| crystal | symmetry | case | functional | remark | result | expt. |
|---|---|---|---|---|---|---|
| CuAl2-type CrSb₂ | - | (101) surface plane, 4.3-Å-thick slab | LDA | doubtful | DOS within ~0.2 eV of E_F 0.699 states/eV per atom; spin polarization ratio near the Fermi energy 33.93 % | - |
| bixbyite In₂O₃ | - | neutral O self-interstitial, 40-atom supercell | GGA-PBEsol | - | computed maximum bandgap in the neighbourhood of the Fermi energy 0.469 eV; computed gap between the highest occupied and lowest unoccupied levels 0.469 eV | undoped In2O3 (Ia-3): band gap 2.8 eV (indirect) |
| monoclinic LaYTa₂O₈ | C2 | neutral O vacancy (site 1 of 4), 24-site supercell, all Δμ = 0 relative to the elemental phases | AM05 | doubtful: it includes the strain energy of another functional's geometry | formation enthalpy 6.26 eV | - |
| GeSi9 | R3m | As substituting for Si (site 8 of 9), 11.1% As | GGA-PBEsol | - | unit-cell parameter a 3.865 Å; lattice parameter c 47.35 Å; avg. dopant–NN distance (4 neighbors) 2.411 Å; ΔV_atom/V_atom 0.682 % | - |